Simulation summary

DFT (PBEsol) gives Mg3AsBr3 [Pm] an aggregate shear-wave velocity VS of 1.491 km/s and a Debye temperature from elastic constants of 158.2 K.
DFT (PBEsol) predicts that Li2ZnSnSe2Te2 [#5] has an aggregate shear-wave velocity VS of 1.669 km/s and a Debye temperature from elastic constants of 185.9 K.